DFT results

Calculations on MnS (Ibam) with HSE yield a theoretical smallest direct gap of 3.06 eV. Calculations on tetragonal Zr2CuSi (I41md) with r²SCAN yield a theoretical band-gap energy of 0.00 eV. With r²SCAN, we obtain for orthorhombic YCr2SiC (Cmcm) an elastic shear modulus of 78 GPa and a tensile modulus of 190 GPa. Calculations on monoclinic GeSb2Se5 (P21/c) (without spin polarization) with r²SCAN+rVV10 yield a V/N of 28.3 Å^3/atom. Calculations on orthorhombic MgIn3 (Cmce) with r²SCAN yield a V/N of 25.1 Å^3/atom. Calculations on hexagonal TaSi2N4 (P63/mmc) with r²SCAN yield a V/N of 10.8 Å^3/atom. Calculations on ZrRu2O7 (P21) with r²SCAN+rVV10 yield a maximum on-site magnetic moment of 1.12 Bohr magnetons and a magnetization of 0.00 T. Calculations on vaterite-type YBO3 (C2/c) with r²SCAN+rVV10 yield a mass density of 4.53 g/cm3 and an atomisation energy per atom of 7.27 eV/atom. With r²SCAN, we obtain for hexagonal Ti2AlN (P63/mmc) a theoretical band-gap energy of 0.00 eV. Experimentally, Ti2AlN (P63/mmc) has a band gap of 0 eV (MAX phase, a metal, no gap). Calculations on tetragonal MgHfZn2 (P4/mmm) with r²SCAN yield a net magnetic moment μ of 0.00 μB per atom. Calculations on monoclinic PtAu2CrO6 (P2/m) with r²SCAN+U yield a mass density of 10.48 g/cm3, an energy above the convex hull of competing phases of 62 meV/atom and a D(E_F) of 0.23 per eV per atom. With HSE, we obtain for triclinic K6PbMgSc4S12 (P-1) a V/N of 23.4 Å^3/atom. Calculations on orthorhombic Mo6Co5Si7 (Cmcm) with r²SCAN yield a V/N of 12.1 Å^3/atom. With r²SCAN, we obtain for tetragonal Dy2MoO5 (P4/m) (remark: 4f moments left out) a net magnetic moment μ of 0.00 μB per atom. Calculations on monoclinic MgCoS2 (P21/m) with r²SCAN+rVV10 yield a formation energy from the elements of -1.01 eV/atom. Calculations on tetragonal Nb2Fe (P4/mmm) with r²SCAN yield a net magnetic moment μ of 0.38 μB per atom. Calculations on tetragonal Sn2SiO4 (I41/amd) with r²SCAN+rVV10 yield a formation energy from the elements of -1.89 eV/atom. With r²SCAN, we obtain for orthorhombic CoSi (Pnma) a V/N of 11.5 Å^3/atom. Calculations on monoclinic ZnGa2O2 (P21/c) with r²SCAN yield a V/N of 14.2 Å^3/atom. Calculations on BiFeInTe4 (P-1) with r²SCAN+rVV10 yield a net magnetic moment μ of 0.00 μB per atom. With r²SCAN+U+rVV10, we obtain for monoclinic FeSeF7 (C2/c) a V/N of 14.5 Å^3/atom. Calculations on tetragonal ZnNi2O4 (I41/amd) with r²SCAN+U yield a mass density of 5.93 g/cm3 and an energy above the convex hull of competing phases of -17 meV/atom. Calculations on tetragonal CuCo2O4 (I41/amd) with HSE yield a theoretical band-gap energy of 2.75 eV. Experiment gives CuCo2O4 (spinel, Fd-3m) an optical gap of 1.38 eV (powder, direct transition, 32 nm crystallites, diffuse reflectance). Calculations on orthorhombic Ta2MoN5 (Pma2) with r²SCAN yield a mass density of 8.71 g/cm3, an energy above the convex hull of competing phases of 94 meV/atom and an atomisation energy per atom of 6.61 eV/atom. With AFQMC on cohesion (against r²SCAN), we obtain for LiScRhSb (F-43m) a cohesive energy correction ΔE_coh from AFQMC of 0.17 eV/atom. Calculations on tetragonal Co12Pt4N3 (I4/mmm) with r²SCAN yield a formation energy from the elements of -0.03 eV/atom. With AFQMC on cohesion (with the RPA's size correction), we obtain for tetragonal SrMgAsF (P4/nmm) an E_coh (AFQMC) of 4.00 eV/atom and a correlation share of E_coh of 31 %. Calculations on hexagonal Sc2Sn (P63/mmc) with derived from the RPA on formation and cohesion (on r²SCAN's orbitals) yield a compound formation energy per tin atom in the random phase approximation of -1.63 eV. Calculations on tetragonal Ti2NiGe2 (I-42d) with r²SCAN yield a net magnetic moment μ of 0.00 μB per atom. Calculations on Ge2O3 (P21/c) with r²SCAN+U yield a formation energy from the elements of -1.68 eV/atom. Calculations on cubic Ni2MoO4 (Fd-3m) (double counting: following, bands: pbesol, kelvin: 600) with PBEsol+DMFT at 600 K, paramagnetic yield a paramagnetic bandgap E_g calculated with DMFT of 1.4 eV, a largest long-lived local moment of the paramagnet along a single axis from dynamical mean-field theory of 1.87 Bohr magnetons and a largest instantaneous local magnetic moment along one axis from DMFT of 2.12 Bohr magnetons. Calculations on monoclinic SrCuC (C2/m) with r²SCAN yield a net magnetic moment μ of 0.00 μB per atom.